DFT results

| crystal | space group | system | theory | calculated band gap [eV] |
|---|---|---|---|---|
| monoclinic VMoSi3Ge | Cm | (100) biaxial strain, ε = +4.5% | HSE06 | 0.00 |
| orthorhombic Cu2In4SbPSe4 | C222 | in the unit cell of Cu2In4SbPTe4 | revTPSS | 0.00 |
| trigonal PtTiTe3S | P3m1 | in the unit cell of PtPdTe3S | PBEsol+DMFT | 0.00 |
| Mg2ZnO3 | I4/mmm | - | LDA | 2.41 |